At the BEEF-vdW level, rhombohedral HfZrNbN2 (#160) shows a N(E) within ~0.2 eV of E_F of 0.372 states/eV per atom.